First-principles data

According to r2SCAN molecular dynamics, the recoil ejection of Hf from the surface of aminated monoclinic HfO2(001), with 3.8 bridging NH2 and 3.8 bridging OH per nm² (kick along the outward normal to the Hf atom, which has 5 Hf-O and 1 Hf-N bonds to the surface and lies 2.15 Å below the highest atom, 1.06 nm² cell at 0 K, one trajectory after a recoil of 12.29 eV, the departing fragment being the kicked atoms with any ligands that hung on them, less any that have broken away) (remark: may be off, as the trajectory didn't conserve energy well) has a magnetic moment within the departing fragment's atomic spheres (at 206.8 fs) of 0.00 μB, a magnetic moment within the departing fragment's atomic spheres (at 260.8 fs) of 0.00 μB, a magnetic moment within the departing fragment's atomic spheres (at 325.3 fs) of 0.00 μB, a magnetic moment within the departing fragment's atomic spheres (at 394.3 fs) of 0.00 μB, a magnetic moment within the departing fragment's atomic spheres (at 454.3 fs) of 0.00 μB and a magnetic moment within the departing fragment's atomic spheres (at 515.8 fs) of 0.00 μB.